F6HfHg [R-3] | PBEsol (remark: doubtful) | a 5.865 angstrom | unit-cell edge length c 14.89 angstrom
Co2GaTi3 [P4/mmm] | MACE-MPA-0 (machine-learned potential) (remark: without LO-TO splitting) | highest Γ-point phonon frequency 281 1/cm
ordered BaI0.5Cl1.5 [Cm] | DD-r²SCANH | calculated lowest direct band-gap energy E_dir 6.735 eV
Mg2CdZnTe2Se2 [Pmm2] | PBEsol | calculated energy gap 1.18 eV
BAl2N3 [Cmc21] | PET-OMAD-S (machine-learned potential) | shear modulus (VRH average) 148.1 GPa | modulus of elasticity (Hill average) 368.2 GPa | ν (Hill average) 0.243 | Vickers hardness (empirical model) 22.36 GPa | speed of sound (longitudinal, polycrystalline) 11.36 km/s | transverse elastic wave velocity in the polycrystal 6.616 km/s
SbSc2Sn [R-3m] | PBEsol | electronic density of states near the Fermi level (within about 0.2 eV) 0.396 states/eV per atom | mean carrier speed at the Fermi energy 5.791 10⁵ m/s
LaMg2Zn2 [C2/m] | PBEsol | formation enthalpy -0.17 eV per atom
Ir2CuAgAl4 [C222] | LDA | formation enthalpy -0.64 eV per atom
hexagonal-diamond Ge [P63/mmc], +2.4% biaxial strain in the (11-20) plane, other dimensions held | vdW-DF3-opt2 | softest optical mode frequency at q = 0 (negative if unstable) 43.46 1/cm
BaSSe3Sr5Te2 [Cm] | PBEsol (remark: without LO-TO splitting) | highest Γ-point phonon frequency 189 1/cm
HgZn3STe3 [P3m1], +2.4% biaxial strain in the (10-10) plane, other dimensions held | r²SCAN | mean nearest-neighbor separation 2.593 angstrom | min. S–1NN distance 2.364 angstrom | longest S bond length in the first coordination shell 2.606 angstrom
Fr2TlScCl6 [Fm-3m] | HSE06 | calculated energy gap 4.88 eV
Pb7Se4Te3 [R3m] | HSE06 | calculated lowest direct band-gap energy E_dir 0.900 eV
Pt7Al [Fm-3m] | optB86b-vdW | shear modulus (VRH average) 69.09 GPa | modulus of elasticity (Hill average) 190.0 GPa | C11 325.1 GPa | C12 216.7 GPa | C44 81.26 GPa | ν (Hill average) 0.375
AlLa3S [Pm-3m] | HSE06 | formation enthalpy -0.91 eV per atom
Sc3Pd2Pt [P4/mmm] | r²SCAN+rVV10 | formation enthalpy -1.06 eV per atom